Computed values

Q: What does r2SCAN+rVV10 give for Cu2OSc6 (space group P21/c, monoclinic)?
A: The formation energy is -0.88 eV/atom.

Task: estimate the r2SCAN+rVV10 result for As2Li2O10SnTi (space group P21/m, monoclinic).
Answer: formation energy -2.08 eV/atom

Q: What does r2SCAN+rVV10 give for Be12C5MgN2 (space group P-3m1, trigonal)?
A: The volume is 6.9 Å³/atom.

Q: What does rev-vdW-DF2 give for Bi2S2Te (space group Pnma, orthorhombic)?
A: The magnetic moment is 0.00 μB/atom.